Computed values

Zr3Fe8Si [R-3m] was studied in r²SCAN, where its calculated energy gap equals 0.00 eV.
Within r2SCAN+rVV10, Y₂RuSi₃ [P6/mmm, No. 191] is found to have a largest plasma energy ħω_p along any direction of 3.74 eV and a ħω_p,max − ħω_p,min of 1.23 eV.
perovskite CsCaCl₃ was studied in r2SCAN+rVV10, where its mean atomic volume equals 30.9 Å3/atom.
Within HSE06, CsBaBi [P4/nmm] is found to have a calculated energy gap of 1.16 eV.
Cs₂BeH₄ [C2/m, No. 12] was studied in r2SCAN+rVV10, where its magnetization M equals 0.00 μB/atom.
Within r2SCAN+rVV10, Mg(ClO₂)₂ [Ccce, No. 68] is found to have a magnetization M of 0.00 μB/atom.
Within isotropic Eliashberg theory in r2SCAN, Li₃Al [I4/mmm, No. 139] is found to have a r2SCAN superconducting transition temperature from isotropic Eliashberg theory of 1.8 K.
KNa2Li2Bi4 [P4/mmm] was studied in r2SCAN+rVV10, where its crystallographic density D_x equals 6.48 g/cm^3, its signed distance to the hull of all other phases (positive above) equals 32 meV per atom, its atomization energy per atom equals 2.29 eV/atom and its DOS at the Fermi level equals 0.28 per eV per atom.
In₂Al₂Si₃O₁₀ [Fdd2, No. 43] was studied in r²SCAN, where its magnetization M equals 0.00 μB/atom.
Rb₂SrCl₄ [I4/mmm, No. 139] was studied in r2SCAN+rVV10, where its calculated energy gap equals 5.50 eV.
KTaB₂O₆ [Pna2₁, No. 33] was studied in r2SCAN+rVV10 (remark: without LO-TO splitting), where its highest-frequency Γ mode without LO–TO splitting equals 1528 cm⁻¹.
Within r2SCAN+rVV10, Li₄ThGe₂ [R3̄m, No. 166] is found to have a crystallographic density D_x of 5.16 g/cm^3, an atomization energy per atom of 3.54 eV/atom and a DOS at the Fermi level of 0.132 per eV per atom.
UAl3C3 [P63/mmc] was studied in r²SCAN, where its E_f equals -0.33 eV/atom.
Experimentally, GaS (P63/mmc) has a refractive index of 2.715 (at 633 nm). Within an independent-particle absorption spectrum (r2SCAN+rVV10, shifted to HSE06's gap), 2H-GaS is found to have a birefringence Δn at 589 nm of 0.021, a refractive index n (λ = 589 nm) of 2.63 and a calculated absorption onset relative to the band gap of 0.51 eV.
Within G0W0@r2SCAN (with r2SCAN's spin-orbit coupling added), BaAl₂TeI₆ [P1, No. 1] is found to have a calculated direct QP gap (G₀W₀+SOC) of 4.99 eV and a calculated difference between the direct and fundamental band gaps (G0W0+SOC) of 0.17 eV.
ThP2S6 [P42/m] was studied in the Bethe-Salpeter equation (on r2SCAN's bands), where its total oscillator strength of the lowest bright exciton equals 2.31 per nm³, its exciton singlet–triplet splitting equals 88.2 meV, its oscillator strength f of the lowest-energy bright exciton, maximized over light polarization equals 3.5 per nm³, its E_b^BSE (lowest singlet exciton) equals 0.668 eV and its splitting between the lowest singlet and the lowest bright exciton equals 294 meV.